Calculated properties

Crystal  Space group  System  Theory  Remark  Result
Br-substituted β-Si₃N₄(0001) (rearranged, initially clean, 2.0 N replaced per nm², 3 Br per replaced N)  -  reaction N(surface) + 3 HBr(g) → 3 Br(surface) + NH3(g), surface unit cell of 1.50 nm²  RPBE//r²SCAN+rVV10  not checked against measurements; a rebuilt layer, which a real surface needn't reach; its edge-sharing tetrahedra may be unusually reactive  average reaction energy from zero to this coverage -5.86 eV; mean reaction energy between 1.3 nm⁻² and this coverage -6.32 eV
α-cristobalite SiO2(101) with 4.9 single silanols per nm²  -  reaction O-Zr(NEtMe)3* → O-Zr(NEtMe)(NMeCHMe)* + HNEtMe (hydrogen transfer between ligands; following O-H* + Zr(NEtMe)4 → O-Zr(NEtMe)3* + HNEtMe; the grafted Zr is bonded to one O and one OH of the surface), 1.63 nm² cell  RPBE//r²SCAN+rVV10  not checked against measurements; other bonds change too  activation barrier for the reverse reaction, starting from the adsorbed products 0.71 eV; overall barrier height including desorption, max(E_j − E_i) over all states i and later states j 1.39 eV
Ge4SeS3  P-1  Sn on S's site, an ordered alloy, on the 2i site with 3 Ge neighbours at a mean 2.43 Å  G0W0 from r²SCAN + r²SCAN+rVV10 relaxation energies  a charge may not be stable; not converged with the cell's size; not checked against measurements  trap level E_t − E_v (0/−) 0.95 eV; trap level E_t − E_v (−/2−) 0.99 eV
strontium titanate  #221  (110) surface, cubic perovskite structure, 16.6 Å slab, relaxed in the 1×1 cell, a cut that shares one atomic plane's atoms between the two sides, with O outermost on both sides, for the O atom 0.92 Å below the outermost atom  r2SCAN  in r2SCAN the structure is unstable, or nearly so, even before it's strained; may depend on the slab's thickness  vertical shift from the bulk lattice site (positive towards the vacuum) 0.12 Å; displacement parallel to the surface from the ideal bulk site 0.20 Å; partial charge from Bader analysis -1.34 e; shortest O-Ti interatomic distance 2.001 Å
sapphire (alumina)  -  molybdenum incorporated on the aluminum sublattice, spin magnetic moments of 1 and 0 μB in charge states -2 and -3, respectively  r2SCAN  one charge would lose its carrier to a band; such energies were too low in their lab check  E_abs for electron photoemission to the conduction band from q = -3 (vertical) 1.07 eV; vertical optical emission energy, defect to valence band, charge -3 before capture 6.08 eV
diffusion of the interstitial B along the Σ5 (310)[001] symmetric tilt grain boundary in θ-CuAl2  -  -  r2SCAN  not checked against measurements; some host atoms leave their sites in the lowest form  defect formation energy at the boundary minus that of the same defect in bulk CuAl₂ -0.32 eV
Au solute atom at the Σ3 (112) symmetric tilt grain boundary about [11̄0] in fcc Cu  -  0.63 nm² per solute atom  PBEsol  the same calculation in r2SCAN missed its lab check  min E_seg vs. substitutional solute in bulk Cu (E_seg < 0: segregation favored) -0.23 eV
Al3Hf  I4/mmm  free-standing 2.96 nm thick (101) film, D022 structure, 33 atomic layers, both faces Al-terminated and cut 0.90 Å above the next Al layer, 300 K, current along [1-1-1]  RPBE on rescaled r²SCAN geometries  not checked against measurements; partly reconstructed from the ideal cut  width-normalized ballistic conductance 14.9 G₀/nm; area-specific ballistic conductance G_bal/A 0.385 ×10¹⁵ S/m²; specific ballistic conductance (G/A) divided by its bulk value 0.812; electrical conductivity normalized to the bulk value for the same constant relaxation time 0.669
the gas-phase protolysis Cu(hfac)(vtms) + HI → Cu(vtms)I + Hhfac  -  Hhfac: hexafluoroacetylacetone (enol), hfac: hexafluoroacetylacetonate, vtms: vinyltrimethylsilane, SiC5H12  PW6B95-D3(BJ)//ωB97X-D3(BJ)  the same calculation in ωB97M-V missed its lab check on activation energies  ΔH‡(298 K) relative to separated reactants on the singlet surface 2.9 kJ/mol
the aqueous cleavage of the Si-Si bond of SiHF-Si on an edge of a ten-atom cage cut from silicon and capped with H, as on a (100) face (a cluster model of silicon) by NH2O⁻  -  3 further explicit waters, etchant at 1 mol/L, associative path  ωB97M-V/SMD//B3LYP-D4  this method missed its lab check; no saddle was found, so a constrained structure stands in for it  Gibbs free energy of the first transition state (Si-O bond formation) relative to the separated reactants at 25 °C 19.3 kJ/mol
gas-phase dissociative ionization e⁻ + AlCl₂(hmds) → AlCl₂⁺ + hmds + 2 e⁻  -  hmds: bis(trimethylsilyl)amido  r²SCAN-D4//ωB97X-D3(BJ)  not checked against measurements  thermodynamic threshold energy at 0 K 12.52 eV
SiH₄* scission to SiH₃* + H* on Si-terminated PtSi (011) (axis convention b < a < c) precovered by 17.7 Pt nm⁻²  -  1.58 nm² surface supercell  harmonic transition-state theory on r²SCAN+rVV10//rev-vdW-DF2  the same calculation in rev-vdW-DF2 missed its lab check on clean surfaces' barriers; a bond is so stretched that an adsorbate may be little more than its pieces; the saddle has no imaginary mode on a rigid slab  log10 of the reverse rate coefficient in s⁻¹ per surface site at 300 °C, for unit coverages of the reacting species -5.0
AlH(CH₃) adsorbed on Al-terminated Al₃Ta(110) with 17.2 × 10¹⁴ atoms/cm² of predeposited Al  -  1.4 nm² surface supercell  RPBE//rev-vdW-DF2  the same calculation in rev-vdW-DF2 missed its lab check on clean surfaces  reaction energy for formation from Al(s) and CH₄(g) 0.56 eV; adsorption energy relative to that on the clean surface (positive = destabilized) 0.18 eV
amorphous In-Ga-Zn oxide (In:Ga:Zn = 1:1:4)  -  In atom (with a share of the trapped electrons; neighbours O at 2.15, 2.23, 2.29 and 2.31 Å; nearest metal Zn at 2.72 Å; 1.51 Å from the defect) at an O vacancy (charge 0; the missing O was bonded to 2 In and 2 Zn; nearest metals In at 1.5 Å, Zn at 1.8 Å, Zn at 2.2 Å, Ga at 3.0 Å and In at 3.1 Å)  r²SCAN ΔSCF  not checked against measurements; a learned potential made the glass  ΔE_B(In 3d) with respect to the pristine-film In average -0.61 eV
dissociation of adsorbed Si₃H₈ into adsorbed SiH₃SiH₂ and SiH₃ on Si-terminated NbSi₂(101̄2) with 16.9 preadsorbed Nb atoms per nm²  -  1.53 nm² surface supercell  rev-vdW-DF2  this method missed its lab check on clean surfaces' barriers; the surface itself rearranges; the layer rearranges into a lower form than its reference; the layer is metastable; only an estimate, as no saddle converged; a reactant or product has no intact minimum; the clean surface's value is doubtful  change in transition-state energy from the clean surface, with both energies relative to the gas -0.92 eV
amorphous phase of In-Ga-Zn-O with 3:1:1 cation stoichiometry  -  O atom (bonded to 1 In and 3 Ga; 2.52 Å from the defect) at an O vacancy (charge 0; the missing O was bonded to 1 In and 2 Ga; nearest metals In at 1.4 Å, Ga at 1.8 Å, Ga at 2.3 Å, In at 3.5 Å and In at 3.5 Å)  r2SCAN  such values missed their lab check; a learned potential made the glass; it may ionize in a larger cell; the sign means little, as η is near 1  C_Q (e²qQ/h) of ¹⁷O 2.46 MHz; EFG asymmetry parameter η 0.99